{"compound": "Zr4AlN3", "space_group": "P63/mmc, no. 194", "system": "S_N (site 1 of 2), substituted fraction x = 1/18", "method": "HSE12s", "density of states within about 0.4 eV of the Fermi level [states/eV per atom]": 0.244}
{"compound": "UB2C", "space_group": "Pmma, no. 51", "system": "B_C⁰, simulation box of 32 atoms", "method": "GGA-PBEsol", "density of states within about 0.4 eV of the Fermi level [states/eV per atom]": 0.997, "spin polarisation near the Fermi level [%]": 10.05}
{"compound": "Mg4ZnIn5", "space_group": "P-1", "method": "DFT-LDA", "density of states within about 0.4 eV of the Fermi level [states/eV per atom]": 0.390}
{"compound": "Ti7VSi8", "space_group": "Pmmm", "method": "r2SCAN+SOC", "density of states within about 0.4 eV of the Fermi level [states/eV per atom]": 0.569}
{"compound": "Ga3AlN2As2", "space_group": "P3m1", "method": "r²SCAN", "density of states within about 0.4 eV of the Fermi level [states/eV per atom]": 0.097}
{"compound": "ordered Ta0.9375Nb0.0625", "space_group": "Cmmm, no. 65", "system": "Ti_Ta (site 2 of 7), substituted fraction x = 1/45", "method": "HSE12s", "density of states within about 0.4 eV of the Fermi level [states/eV per atom]": 1.137}
{"compound": "YbCu4Cd", "space_group": "F-43m, no. 216", "system": "H_i⁰, simulation box of 24 atoms", "method": "r²SCAN", "remark": "doubtful: the average over energy may be far from the value at the Fermi level itself, and can even change the other way", "density of states within about 0.4 eV of the Fermi level [states/eV per atom]": 1.884}
{"compound": "BaRhAl6", "space_group": "P4/mmm, no. 123", "system": "Rh_Al⁰ (next to 5 Al), simulation box of 32 atoms", "method": "GGA-PBEsol", "density of states within about 0.4 eV of the Fermi level [states/eV per atom]": 0.452}
{"compound": "C14 Laves phase NbCo2", "system": "Ta_Nb, substituted fraction x = 1/12", "method": "r²SCAN", "density of states within about 0.4 eV of the Fermi level [states/eV per atom]": 1.145, "spin polarisation near the Fermi level [%]": -19.82, "net spin moment of the cell [μB]": 45.47, "largest spin moment on one atom [μB]": 1.802}
{"compound": "Ca2ZnGa4Al3", "space_group": "C222, no. 21", "system": "Au_Ga (site 2 of 3), substituted fraction x = 1/12", "method": "BLYP", "density of states within about 0.4 eV of the Fermi level [states/eV per atom]": 0.234}
{"compound": "SrPtGa", "space_group": "P-6m2, no. 187", "system": "V_Ga⁰, simulation box of 24 atoms", "method": "GGA-PBEsol", "density of states within about 0.4 eV of the Fermi level [states/eV per atom]": 0.571}
{"compound": "VPt4", "space_group": "C2/m", "method": "GGA-PBEsol", "density of states within about 0.4 eV of the Fermi level [states/eV per atom]": 1.123}